[r2SCAN] (010)-oriented TiVO₄ surface (Cmmm), 13.2 Å slab: density of electronic states g(E) within roughly 0.2 eV on either side of the Fermi level = 0.305 states/eV per atom, electron spin polarization in an energy window around EF = 100 %, highest spin moment of any atom = 1.152 μ_B